Relaxed structures from a DFT study of interstitial As at the perfect 60° dislocation in Si (Fd-3m)

They can include metastable forms and reference structures, such as a clean host or a free molecule. Learned potentials proposed many of the starting structures, and made any amorphous part.

The defect in the dipole's cell (AsSi576, net moment 1 μB), relaxed in r2SCAN:
577
Lattice="18.2425 -18.9558 -1.0481 21.6862 18.9558 0.6063 0 0 15.3992" pbc="T T T"
Si 23.806 -0.402 -0.188
Si 25.948 0.446 -0.193
Si 17.607 -2.759 -0.065
As 29.994 -1.876 -0.061
Si 19.832 -16.203 0.009
Si 22.113 -15.41 0.021
Si 20.031 -6.721 0.048
Si 22.237 -5.927 0.044
Si 15.462 -3.596 0.005
Si 22.053 -3.563 -0.041
Si 24.248 -2.746 -0.03
Si 15.556 -15.376 0.067
Si 15.665 -13.041 0.136
Si 22.264 -13.046 0.07
Si 24.533 -12.293 0.11
Si 17.864 -12.229 0.088
Si 17.891 -9.877 0.106
Si 24.557 -9.91 0.105
Si 20.097 -9.081 0.08
Si 13.492 -6.834 0.144
Si 26.758 -6.727 0.113
Si 15.631 -5.949 0.085
Si 28.486 -3.59 0.057
Si 11.295 -3.18 0.14
Si 13.535 -9.151 0.174
Si 26.803 -9.127 0.163
Si 29.003 -5.906 0.179
Si 11.336 -9.882 0.342
Si 10.893 -0.932 0.329
Si 32.161 -2.453 0.421
Si 9.124 -6.143 0.481
Si 38.823 -0.421 0.514
Si 32.52 -0.133 0.462
Si 34.718 0.54 0.52
Si 6.911 -6.787 0.603
Si 9.142 -3.857 0.587
Si 35.039 2.842 0.734
Si 4.999 -2.747 0.755
Si 30.798 3.84 0.902
Si 33.024 6.769 0.881
Si 5.445 -0.411 0.968
Si 7.716 0.312 1.036
Si 1.168 0.411 0.974
Si 30.808 6.125 1.003
Si 29.096 0.833 1.132
Si 8.405 2.621 1.132
Si 28.595 9.863 1.14
Si 28.66 3.1 1.327
Si 10.843 3.293 1.34
Si 10.841 5.747 1.294
Si 26.443 6.804 1.332
Si 13.086 9.065 1.313
Si 26.399 9.124 1.306
Si 24.307 13.064 1.349
Si 17.675 5.916 1.433
Si 24.296 5.932 1.395
Si 13.093 6.639 1.358
Si 19.888 6.711 1.431
Si 19.837 9.074 1.402
Si 15.344 9.865 1.377
Si 22.05 9.876 1.377
Si 22.101 12.235 1.396
Si 15.402 12.259 1.377
Si 17.677 13.026 1.416
Si 24.47 15.416 1.418
Si 15.619 2.729 1.494
Si 22.306 2.748 1.54
Si 17.827 3.55 1.514
Si 24.459 3.58 1.474
Si 17.872 15.393 1.47
Si 20.151 16.192 1.479
Si 13.97 -0.454 1.673
Si 20.524 -0.41 1.724
Si 27.175 -0.302 1.746
Si 16.107 0.392 1.661
Si 22.701 0.405 1.73
Si 18.728 -3.568 1.878
Si 14.365 -2.806 1.925
Si 20.905 -2.76 1.868
Si 16.549 -16.226 1.977
Si 18.779 -15.396 1.951
Si 18.933 -13.036 2.005
Si 21.168 -12.242 1.998
Si 21.205 -9.876 2.007
Si 16.791 -9.094 2.037
Si 23.439 -9.093 2.023
Si 16.725 -6.742 2.012
Si 23.385 -6.716 1.985
Si 18.907 -5.927 1.966
Si 25.611 -5.904 2.023
Si 12.358 -3.909 2.044
Si 25.399 -3.524 1.973
Si 27.599 -2.653 2.028
Si 14.583 -12.253 2.07
Si 14.608 -9.919 2.097
Si 27.964 -9.924 2.109
Si 30.218 -6.62 2.141
Si 12.429 -6.191 2.121
Si 32.525 -5.875 2.242
Si 10.232 -9.165 2.305
Si 31.246 0.719 2.252
Si 10.225 -6.865 2.366
Si 32.792 -3.501 2.392
Si 35.097 -2.75 2.393
Si 8.125 -2.951 2.546
Si 35.568 -0.405 2.458
Si 37.825 0.389 2.471
Si 5.865 -5.966 2.551
Si 5.941 -3.639 2.648
Si 33.977 3.633 2.678
Si 10.846 -0.899 2.773
Si 31.771 2.95 2.768
Si 34.061 5.959 2.78
Si 2.208 -0.398 2.901
Si 4.493 0.405 2.938
Si 8.57 -0.669 2.957
Si 4.962 2.742 2.995
Si 29.715 6.824 2.977
Si 29.694 9.127 3.037
Si 7.306 3.464 3.06
Si 7.419 5.854 3.093
Si 27.555 6.025 3.234
Si 9.708 6.598 3.197
Si 11.959 9.901 3.221
Si 25.311 9.928 3.224
Si 12.149 2.628 3.321
Si 14.285 5.882 3.305
Si 16.52 6.696 3.345
Si 23.191 6.725 3.318
Si 16.483 9.076 3.311
Si 23.137 9.079 3.295
Si 18.723 9.862 3.327
Si 18.781 12.23 3.34
Si 25.346 12.255 3.259
Si 21.022 13.029 3.334
Si 25.559 2.789 3.416
Si 14.394 3.499 3.382
Si 21.172 3.559 3.445
Si 27.657 3.694 3.352
Si 21.006 5.917 3.363
Si 21.214 15.389 3.395
Si 23.453 16.22 3.374
Si 12.685 0.309 3.501
Si 18.988 2.752 3.46
Si 17.212 -0.42 3.629
Si 19.374 0.405 3.621
Si 23.908 -0.391 3.679
Si 26.083 0.478 3.676
Si 22.043 -3.56 3.827
Si 17.615 -2.764 3.795
Si 19.841 -16.193 3.866
Si 15.481 -15.425 3.905
Si 22.118 -15.393 3.874
Si 22.275 -13.028 3.921
Si 17.842 -12.25 3.937
Si 20.09 -9.088 3.93
Si 20.029 -6.724 3.897
Si 15.63 -5.954 3.941
Si 22.237 -5.926 3.898
Si 15.472 -3.6 3.851
Si 29.058 -3.322 3.939
Si 11.216 -3 3.852
Si 24.238 -2.744 3.862
Si 15.633 -13.073 3.976
Si 24.546 -12.267 3.959
Si 17.88 -9.891 3.956
Si 24.585 -9.875 3.955
Si 26.84 -9.077 4.014
Si 13.504 -6.872 4.049
Si 26.82 -6.654 3.965
Si 29.072 -5.765 4.029
Si 13.539 -9.181 4.055
Si 11.333 -9.901 4.199
Si 31.514 -2.624 4.19
Si 32.095 -0.293 4.206
Si 9.133 -6.099 4.317
Si 34.437 0.421 4.332
Si 6.921 -6.761 4.444
Si 9.134 -3.8 4.408
Si 38.847 -0.425 4.383
Si 5.024 -2.749 4.622
Si 34.94 2.746 4.568
Si 33.015 6.748 4.741
Si 1.166 0.421 4.826
Si 30.809 3.786 4.774
Si 5.548 -0.424 4.86
Si 30.802 6.084 4.865
Si 7.889 0.29 4.975
Si 8.439 2.626 4.993
Si 28.598 9.887 4.984
Si 10.848 5.75 5.15
Si 26.43 6.842 5.124
Si 26.396 9.155 5.124
Si 10.859 3.301 5.2
Si 24.297 5.937 5.238
Si 13.098 6.64 5.211
Si 13.087 9.064 5.166
Si 15.345 9.865 5.228
Si 22.05 9.875 5.229
Si 15.394 12.258 5.229
Si 24.313 13.06 5.211
Si 15.607 2.73 5.34
Si 28.723 2.973 5.316
Si 24.448 3.583 5.327
Si 17.672 5.913 5.285
Si 19.886 6.708 5.284
Si 19.837 9.073 5.254
Si 22.102 12.236 5.25
Si 17.676 13.022 5.268
Si 24.485 15.415 5.285
Si 20.172 16.189 5.345
Si 22.298 2.755 5.383
Si 17.822 3.545 5.364
Si 17.907 15.386 5.351
Si 13.835 -0.499 5.495
Si 16 0.382 5.495
Si 22.703 0.412 5.548
Si 20.538 -0.41 5.556
Si 18.726 -3.572 5.738
Si 20.9 -2.76 5.727
Si 27.244 -0.32 5.673
Si 16.519 -16.229 5.816
Si 18.761 -15.4 5.797
Si 21.166 -12.24 5.848
Si 23.401 -6.705 5.833
Si 18.912 -5.93 5.818
Si 12.28 -3.739 5.806
Si 25.519 -3.508 5.783
Si 14.362 -2.808 5.76
Si 27.777 -2.641 5.835
Si 18.927 -13.04 5.853
Si 14.593 -12.275 5.925
Si 21.21 -9.872 5.856
Si 16.792 -9.096 5.888
Si 23.448 -9.085 5.871
Si 16.732 -6.742 5.862
Si 12.379 -6.064 5.937
Si 25.636 -5.89 5.871
Si 14.623 -9.95 5.956
Si 27.971 -9.912 5.959
Si 30.223 -6.607 5.983
Si 10.235 -9.144 6.146
Si 32.514 -5.861 6.092
Si 32.639 -3.469 6.133
Si 10.215 -6.842 6.205
Si 35 -2.748 6.194
Si 31.382 0.656 6.222
Si 35.483 -0.412 6.255
Si 37.772 0.389 6.291
Si 5.884 -5.961 6.407
Si 8.191 -2.951 6.417
Si 29.099 0.873 6.403
Si 5.992 -3.632 6.51
Si 34.005 3.626 6.539
Si 31.819 2.938 6.639
Si 34.073 5.952 6.633
Si 2.194 -0.395 6.736
Si 4.457 0.418 6.75
Si 4.965 2.749 6.838
Si 29.707 6.846 6.816
Si 8.777 -0.727 6.913
Si 7.308 3.482 6.901
Si 7.421 5.869 6.938
Si 29.697 9.146 6.877
Si 9.709 6.61 7.045
Si 27.578 3.882 7.126
Si 27.503 6.165 7.055
Si 23.144 9.079 7.145
Si 11.96 9.913 7.069
Si 25.329 9.902 7.082
Si 25.366 12.24 7.113
Si 12.152 2.597 7.18
Si 14.391 3.488 7.236
Si 14.282 5.874 7.158
Si 21.013 5.916 7.213
Si 16.516 6.692 7.197
Si 23.2 6.726 7.168
Si 16.479 9.073 7.163
Si 18.719 9.859 7.179
Si 18.773 12.226 7.192
Si 21.016 13.024 7.185
Si 23.445 16.222 7.223
Si 18.989 2.752 7.31
Si 25.561 2.79 7.253
Si 21.175 3.557 7.297
Si 21.215 15.383 7.256
Si 17.207 -0.414 7.441
Si 12.75 0.283 7.425
Si 19.383 0.405 7.449
Si 23.816 -0.4 7.512
Si 25.959 0.439 7.505
Si 17.589 -2.759 7.632
Si 19.834 -16.199 7.71
Si 22.118 -15.401 7.721
Si 20.034 -6.723 7.747
Si 22.244 -5.925 7.744
Si 15.449 -3.597 7.703
Si 22.084 -3.56 7.657
Si 24.296 -2.739 7.673
Si 15.489 -15.43 7.767
Si 15.637 -13.079 7.835
Si 22.276 -13.032 7.77
Si 24.549 -12.268 7.81
Si 17.842 -12.249 7.788
Si 17.883 -9.89 7.805
Si 24.589 -9.874 7.805
Si 20.093 -9.086 7.779
Si 13.488 -6.834 7.843
Si 26.833 -6.645 7.817
Si 15.626 -5.949 7.784
Si 29.084 -3.301 7.834
Si 11.295 -3.18 7.84
Si 13.532 -9.151 7.873
Si 26.845 -9.071 7.864
Si 29.088 -5.753 7.884
Si 11.334 -9.881 8.042
Si 10.895 -0.932 8.03
Si 31.539 -2.627 8.066
Si 9.124 -6.141 8.181
Si 38.814 -0.423 8.215
Si 32.237 -0.318 8.15
Si 34.516 0.401 8.22
Si 6.912 -6.786 8.303
Si 9.142 -3.856 8.286
Si 34.956 2.737 8.431
Si 5.011 -2.748 8.454
Si 30.798 3.84 8.598
Si 33.022 6.77 8.58
Si 5.454 -0.412 8.667
Si 7.723 0.312 8.735
Si 1.164 0.413 8.674
Si 30.808 6.126 8.701
Si 8.41 2.622 8.831
Si 28.595 9.865 8.84
Si 29.051 0.905 8.854
Si 28.642 3.155 9.032
Si 10.845 3.295 9.04
Si 10.843 5.748 8.994
Si 26.438 6.812 9.032
Si 13.085 9.067 9.014
Si 26.397 9.13 9.005
Si 24.31 13.06 9.048
Si 17.675 5.917 9.133
Si 24.296 5.931 9.094
Si 13.094 6.64 9.058
Si 19.888 6.709 9.131
Si 19.838 9.072 9.102
Si 15.341 9.871 9.077
Si 22.051 9.872 9.076
Si 22.102 12.231 9.096
Si 15.386 12.268 9.078
Si 17.665 13.027 9.116
Si 24.486 15.411 9.117
Si 15.619 2.729 9.193
Si 22.304 2.75 9.237
Si 17.826 3.551 9.214
Si 24.458 3.578 9.174
Si 17.836 15.396 9.17
Si 20.13 16.191 9.179
Si 13.969 -0.454 9.373
Si 20.523 -0.409 9.419
Si 16.106 0.393 9.36
Si 22.701 0.409 9.425
Si 20.889 -2.761 9.541
Si 27.18 -0.293 9.457
Si 18.767 -15.397 9.645
Si 18.716 -3.57 9.563
Si 25.516 -3.498 9.631
Si 14.361 -2.805 9.625
Si 16.532 -16.234 9.669
Si 18.931 -13.038 9.7
Si 21.168 -12.238 9.694
Si 21.212 -9.871 9.703
Si 16.786 -9.098 9.734
Si 23.449 -9.081 9.719
Si 16.722 -6.746 9.708
Si 23.404 -6.702 9.679
Si 18.902 -5.929 9.66
Si 25.637 -5.883 9.715
Si 12.354 -3.909 9.746
Si 27.766 -2.61 9.699
Si 14.575 -12.261 9.767
Si 14.604 -9.925 9.794
Si 27.97 -9.918 9.808
Si 30.222 -6.615 9.836
Si 12.428 -6.191 9.821
Si 10.231 -9.162 10.004
Si 32.512 -5.867 9.954
Si 32.628 -3.479 10.017
Si 31.179 0.713 9.977
Si 10.224 -6.863 10.066
Si 34.994 -2.753 10.059
Si 35.516 -0.424 10.141
Si 8.129 -2.951 10.248
Si 37.788 0.385 10.156
Si 5.866 -5.967 10.252
Si 5.947 -3.641 10.349
Si 33.961 3.618 10.372
Si 10.849 -0.899 10.475
Si 31.757 2.94 10.467
Si 34.055 5.947 10.475
Si 2.217 -0.4 10.592
Si 4.499 0.406 10.633
Si 8.573 -0.67 10.657
Si 4.966 2.743 10.691
Si 29.714 6.827 10.675
Si 29.694 9.129 10.736
Si 7.308 3.467 10.757
Si 7.423 5.858 10.79
Si 27.549 6.042 10.938
Si 9.709 6.602 10.895
Si 11.959 9.907 10.92
Si 25.312 9.926 10.928
Si 12.15 2.628 11.02
Si 14.286 5.881 11.004
Si 16.52 6.698 11.045
Si 23.192 6.724 11.018
Si 16.481 9.079 11.01
Si 23.138 9.078 10.995
Si 18.722 9.861 11.025
Si 18.777 12.229 11.035
Si 25.348 12.253 10.96
Si 21.021 13.027 11.029
Si 25.558 2.79 11.117
Si 14.395 3.498 11.082
Si 21.172 3.558 11.145
Si 27.647 3.717 11.062
Si 21.006 5.917 11.062
Si 21.224 15.386 11.077
Si 23.462 16.218 11.063
Si 12.687 0.309 11.202
Si 18.988 2.752 11.159
Si 17.212 -0.42 11.326
Si 19.374 0.405 11.318
Si 23.902 -0.386 11.371
Si 26.081 0.479 11.388
Si 15.473 -3.6 11.548
Si 22.026 -3.563 11.478
Si 17.615 -2.764 11.487
Si 24.213 -2.745 11.473
Si 19.841 -16.194 11.554
Si 15.479 -15.427 11.601
Si 22.118 -15.394 11.567
Si 22.274 -13.029 11.616
Si 17.84 -12.252 11.633
Si 20.088 -9.09 11.625
Si 20.025 -6.726 11.589
Si 15.63 -5.954 11.639
Si 22.232 -5.928 11.584
Si 11.218 -2.999 11.556
Si 15.632 -13.073 11.671
Si 24.545 -12.268 11.655
Si 17.879 -9.892 11.651
Si 24.583 -9.877 11.652
Si 26.838 -9.079 11.712
Si 13.504 -6.872 11.747
Si 26.817 -6.656 11.664
Si 29.068 -5.766 11.727
Si 29.035 -3.324 11.702
Si 13.538 -9.181 11.752
Si 11.333 -9.902 11.896
Si 31.498 -2.618 11.944
Si 32.079 -0.286 11.927
Si 9.133 -6.098 12.019
Si 34.429 0.42 12.033
Si 6.922 -6.761 12.145
Si 9.136 -3.799 12.112
Si 38.849 -0.426 12.053
Si 5.025 -2.749 12.32
Si 34.936 2.746 12.263
Si 33.013 6.747 12.435
Si 1.167 0.421 12.509
Si 30.803 3.787 12.474
Si 5.548 -0.424 12.557
Si 30.8 6.084 12.561
Si 7.889 0.29 12.674
Si 8.439 2.626 12.691
Si 28.599 9.887 12.685
Si 10.848 5.75 12.847
Si 26.43 6.844 12.834
Si 26.396 9.156 12.829
Si 10.859 3.301 12.898
Si 24.297 5.939 12.939
Si 13.098 6.639 12.908
Si 13.088 9.063 12.862
Si 15.344 9.869 12.928
Si 22.05 9.875 12.927
Si 22.102 12.236 12.947
Si 15.391 12.265 12.932
Si 24.313 13.059 12.909
Si 15.609 2.729 13.041
Si 28.721 2.951 13
Si 24.447 3.585 13.028
Si 17.672 5.912 12.984
Si 19.886 6.708 12.984
Si 19.837 9.073 12.952
Si 17.675 13.022 12.964
Si 17.903 15.386 12.987
Si 24.485 15.414 12.98
Si 20.171 16.188 13.008
Si 22.298 2.754 13.083
Si 17.824 3.544 13.064
Si 13.838 -0.5 13.195
Si 16.003 0.38 13.195
Si 22.7 0.411 13.245
Si 20.536 -0.411 13.252
Si 18.733 -3.571 13.427
Si 25.341 -3.548 13.411
Si 20.908 -2.76 13.406
Si 27.224 -0.342 13.385
Si 16.535 -16.221 13.506
Si 18.771 -15.399 13.489
Si 18.928 -13.04 13.549
Si 21.164 -12.247 13.544
Si 23.372 -6.728 13.526
Si 18.915 -5.928 13.513
Si 12.286 -3.74 13.508
Si 14.368 -2.809 13.461
Si 27.526 -2.717 13.457
Si 14.601 -12.266 13.622
Si 21.199 -9.882 13.552
Si 16.797 -9.091 13.585
Si 23.432 -9.103 13.567
Si 16.734 -6.738 13.559
Si 12.381 -6.065 13.637
Si 25.595 -5.92 13.556
Si 14.627 -9.943 13.653
Si 27.967 -9.918 13.657
Si 30.222 -6.614 13.674
Si 10.236 -9.147 13.845
Si 32.525 -5.855 13.808
Si 32.783 -3.468 13.792
Si 10.216 -6.844 13.905
Si 35.099 -2.741 13.861
Si 35.537 -0.394 13.936
Si 37.81 0.394 13.973
Si 31.425 0.68 13.951
Si 5.883 -5.961 14.107
Si 8.188 -2.95 14.12
Si 29.118 0.846 14.079
Si 5.987 -3.631 14.212
Si 34.022 3.645 14.235
Si 31.833 2.966 14.34
Si 34.079 5.967 14.328
Si 2.187 -0.394 14.427
Si 4.453 0.416 14.445
Si 4.961 2.748 14.534
Si 29.707 6.843 14.515
Si 8.774 -0.727 14.614
Si 7.306 3.479 14.598
Si 7.418 5.865 14.635
Si 29.698 9.143 14.577
Si 9.708 6.606 14.742
Si 27.593 3.86 14.828
Si 27.509 6.147 14.758
Si 23.143 9.081 14.845
Si 11.962 9.907 14.765
Si 25.328 9.904 14.786
Si 25.365 12.242 14.815
Si 12.152 2.596 14.879
Si 14.391 3.488 14.936
Si 14.282 5.873 14.857
Si 21.014 5.916 14.913
Si 16.516 6.691 14.895
Si 23.2 6.727 14.869
Si 16.48 9.072 14.86
Si 18.72 9.859 14.877
Si 18.777 12.227 14.887
Si 21.017 13.026 14.881
Si 21.204 15.386 14.937
Si 23.437 16.224 14.913
Si 18.991 2.75 15.01
Si 25.562 2.794 14.953
Si 21.177 3.556 14.999
Si 17.21 -0.416 15.143
Si 12.75 0.282 15.124
Si 19.385 0.402 15.15
